With TASK, we obtain for N-decorated O vacancy near the interface of amorphous La2O3 on amorphous SiO2 (0.5 Å deep in a-La2O3, measured from interface 1) (remark: one site in one model; a metastable level in HSE06; the same calculation in HSE06 missed its lab check) a trap energy ET − EV for the +1/0 transition, with respect to the a-La2O3 valence band of 1.68 eV and a trap energy ET − EV for the 0/-1 transition, with respect to the a-La2O3 valence band of 1.11 eV.